Calculated properties

DFT (PBEsol) run on cubic perovskite SnPbO3 finished: ΔH_f = -1.39 eV per atom
LAK run on MnP-type NiGe (remark: doubtful: it includes the strain energy of another functional's geometry) finished: ΔH_f = -0.13 eV per atom
PET-OMat-S (machine-learned potential) run on ReMoSe4 (P-6m2) (remark: doubtful: it includes the strain energy of another functional's geometry) finished: ΔH_f = -0.37 eV per atom
DFT (PBE) run on CoNdRbSe3 (Cmcm) finished: ΔH_f = -1.39 eV per atom
DFT (PBEsol) run on KLiNb2O6 (R3) (remark: doubtful: it includes the strain energy of another functional's geometry) finished: ΔH_f = -2.58 eV per atom
SevenNet-l3i5 (machine-learned potential) run on PbCaSb4O12 (P-31m) finished: ΔH_f = -1.67 eV per atom
rev-vdW-DF2 run on CrCoCl3Br3 (R3) finished: ΔH_f = -0.93 eV per atom
PET-OMAD-S (machine-learned potential) run on Cd2Zr (I4/mmm) finished: ΔH_f = -0.15 eV per atom